Calculated properties

Formula	Symmetry	System	Theory	Magnetic moment per atom [μ_B/atom]
FeNi9Zn2	P4/mmm	-2% biaxial strain in the (001) plane	DFT (PBEsol)	0.49
Ca2RuNbO6	C2/m, no. 12	-	MS-PBEl	0.10